Computed values

bare Mo(110) surface, surface Mo atom (bonded to 10 Mo, and to C of the adsorbate; level with the adsorbate-free surface's top heavy atom; one of 2 alike) beside intact adsorbed RuCpEt(CO)2, surface concentration Γ = 0.89 nm⁻²
functional: RPBE ΔSCF on r2SCAN+rVV10 geometries
remark: its lab check passed, but had no case like this
core-level Mo 3d5/2 binding energy (from the Fermi level, calibrated to one measured line): 227.55 eV
core-level Mo 3d5/2 binding-energy shift (relative to the substrate's own line): -0.34 eV